Computed values

Sr2MnFeO6 (#225) by DFT (PBE) -> largest spin moment on one atom 2.904 μB
CrTiCN (R3m), -3% biaxial strain in the (0001) plane by DFT-LDA -> computed band gap 0.00 eV
D022 TiAl3, -0.8% [110] uniaxial strain by DFT-LDA -> lowest optical phonon at the zone centre (negative if imaginary) 204.3 cm⁻¹
Ca3Ga8 (#71), (001) biaxial strain, ε = +2% by DFT (r2SCAN) -> longest distance from Ca to its first shell of neighbours 3.401 Å, strain normal to the (001) plane -0.966 %
Ba2TiPbO6 (Amm2), +2.4% biaxial strain in the (100) plane by DFT (PBEsol) -> longest distance from Ti to its first shell of neighbours 1.907 Å, strain normal to the (100) plane -1.647 %
ScPS2Te2 (#5) by PBE+D3(BJ) -> computed band gap 0.35 eV
HfZrTi2N4 (#8), +1.5% [010] uniaxial strain by DFT (PBEsol) -> density of states within about 0.2 eV of the Fermi level 0.400 states/eV per atom, energy relative to the unstrained cell 2.892 meV/atom, uniaxial stress, positive in tension 5.970 GPa
HfMoCSi (#160) by DFT (PBEsol) -> formation energy -0.45 eV/atom
hcp Ir (P63/mmc) by TPSS (remark: without LO-TO splitting) -> highest zone-center phonon frequency 201 cm-1
AgCo2Ni (#25), lattice fixed to that of RhCo2Ni by DFT (r2SCAN) -> density of states within about 0.2 eV of the Fermi level 0.849 states/eV per atom, mean Fermi velocity 2.989 10⁵ m/s, spin polarisation near the Fermi level -68.24 %, largest spin moment on one atom 1.972 μB
BiSbSe3, sheet, -2% biaxial strain in its plane by hybrid DFT (HSE06) (remark: doubtful: the step to a band edge, which was taken from another method's bands, may not hold here) -> ionization energy 5.62 eV
Ba2VCrO6 (P4/mmm) by DFT (r2SCAN) -> net magnetic moment 0.30 μB/atom
Sc3RuC4 (#71), (001)-plane biaxial strain: -3%, cell clamped out of plane by DFT (PBEsol) -> mean distance to the nearest neighbour 1.843 Å, shortest distance from C to its first shell of neighbours 1.413 Å, longest distance from C to its first shell of neighbours 1.413 Å
Na2FeCoAs2 (P-4m2) by DFT (PBE) -> density 4.874 g/cm³, mean distance to the nearest neighbour 2.555 Å, lattice constant a 3.908 Å, lattice constant c 6.927 Å, mean distance from the Fe site to its 4 nearest neighbours 2.345 Å
TiNbGe2 (#65), pressure: 5 GPa by DFT (PBE) -> density of states within about 0.2 eV of the Fermi level 0.527 states/eV per atom, mean Fermi velocity 4.202 10⁵ m/s
TiNbCo6 (#123), +2% [001] uniaxial strain by DFT (PBEsol) -> volume 11.3 Å³/atom
ordered AlSe0.5S0.5 (#156), pressure: 4.5 GPa by r2SCAN+rVV10 -> computed band gap 1.26 eV
ZrWTi2C4 (R-3m), +3% biaxial strain in the (0001) plane, other dimensions held by revPBE -> density of states within about 0.2 eV of the Fermi level 0.308 states/eV per atom
ordered W0.5Mo0.5 (#67), (001) biaxial strain, ε = -1.6% by DFT-LDA -> computed band gap 0.00 eV
LiCuB2Si2 (P-3m1) by DFT (PBEsol) -> formation energy 0.14 eV/atom
VAl (#123), lattice fixed to that of TiAl by DFT (PBE) -> mean distance to the nearest neighbour 2.825 Å, mean distance from the V site to its 12 nearest neighbours 2.842 Å
BaYNiF7 (#15) by DFT (r2SCAN) -> largest spin moment on one atom 1.760 μB
CePdSn (#216) by DFT (PBEsol) -> formation energy -0.77 eV/atom
ordered Mg0.25Zn0.75O (#6), pressure: 2 GPa by DFT (PBE) -> volume 12.2 Å³/atom